Computed values

Formula	Theory	Remark	Surface migration energy by the hopping mechanism, second easiest direction [eV]	E_exch, barrier for swapping with a top-layer atom [eV]
single W adatom on 1.5% biaxially tensile-strained Cu(110)	DFT-PBEsol	not checked against measurements; the adatom is metastable, as it's lower once it enters or rearranges the surface; functionals disagree on its spin	2.136	0.120